Calculated properties

Task: estimate the transition-state theory on ωB97M-V//r2SCAN+rVV10 result for the reaction O-[C4H12NSi]* + RuCp2 → O-Ru(C5H5)* + [C4H12NSi]C5H5 (RuCp2 = bis(cyclopentadienyl)ruthenium) at a full inhibitor layer of bis(dimethylamino)dimethylsilane (bound by SiMe2(NMe2)2 + H* → SiC4H12N* + C2H7N; 0.7 per nm²) on model SiOCH: methylated a-SiO2, 2.8 Si-CH3 nm⁻², 1.4 OH nm⁻² (1.45 nm² surface unit cell, gas-phase pressure of 10 Pa) (remark: not checked against measurements; a higher saddle may lie on the way; one patch of a glass that a learned potential made; the slab may have a lower form; with estimated vibrations).
Answer: log10(net TOF / s⁻¹) at 150 °C, without competing reactions -38.2, log10(net TOF / s⁻¹) at 250 °C, without competing reactions -30.5 and log10(net TOF / s⁻¹) at 350 °C, without competing reactions -25.6